Calculated properties

crystal; symmetry; theory; result
CaY2Cu2Al7; R-3m; DFT-r2SCAN; "width of the photon-energy range with hyperbolic dispersion 0.00 eV; mean imaginary dielectric constant ε₂ due to interband transitions at wavelengths of 800 to 2500 nm 31"
rubidium tetrachlorocobaltate(II) (Rb2CoCl4); Pnma; r²SCAN+U+rVV10 shifted to the HSE06 gap; "long-wavelength index of refraction 1.64; ε∞ 2.68; real part of the complex refractive index at 589 nm 1.66; optical anisotropy Δn in the long-wavelength limit 0.018; optical birefringence at 589 nm 0.019; Vd 42"
Mn3Co3Ga2; Pmmm; DFT-r2SCAN; "number of 4p electrons per gallium atom in filled states 2.8; DOS-weighted average of E − EF over occupied Ga 4p states -3.93 eV"
Cs2ZnFe3F12; C2/m; r²SCAN+U; "electron density-of-states effective mass 31 m0; effective DOS Nc (T = 300 K) 4.3e+21 cm⁻³; ΔE to next CB (same spin) 0.01 eV; energy distance to the bottom of the conduction band of opposite spin 0.01 eV; effective mass of holes 28 m0; hole DOS effective mass 13 m0"
Na2Rh3O6; C2/m; DFT-r2SCAN; "Rh 4d PDOS at EF (states/eV/Rh atom) 0.73; O 2p PDOS at EF (states/eV/O atom) 0.20"
NaAgPuBr6; P-31c; r²SCAN+U; "number of 4d electrons per silver atom in filled states 9.9; band center ε_4d − E_VBM of occupied Ag states -1.89 eV; number of 6d electrons per plutonium atom in filled states 2.3; number of 5f electrons per plutonium atom in filled states 4.9; band center ε_5f − E_VBM of occupied Pu states -2.11 eV; number of 4p electrons per bromine atom in filled states 5.3"
AlCrAsO6; P-31c; r²SCAN+U; "average atomic basin volume of aluminum from Bader analysis 3.1 Å3; average atomic basin volume of chromium from Bader analysis 7.3 Å3; average atomic basin volume of arsenic from Bader analysis 5.7 Å3; average atomic basin volume of oxygen from Bader analysis 11.0 Å3"
tantalum(IV) selenide (TaSe2); C2/m; r²SCAN+rVV10; "average atomic basin volume of tantalum from Bader analysis 13.5 Å3; average atomic basin volume of selenium from Bader analysis 26.3 Å3"